formula & space group & method & mean distance from In to its 12 nearest neighbours [Å] \\
\hline
Ag2Au5In3Ni2 & Imm2, no. 44 & DFT-r2SCAN & 2.957 \\
In2Ag6Ni3 & C2/m, no. 12 & DFT-PBEsol & 2.813 \\
Au4Ag3In2 & C2/m & DFT-r2SCAN & 2.963 \\
ordered Al0.625In0.375 & Amm2, no. 38 & DFT-PBEsol & 3.183 \\
GaIn6Mg2 & Immm, no. 71 & DFT-r2SCAN & 3.232 \\
AgCu2Al3In & Amm2 & DFT-r2SCAN & 2.911 \\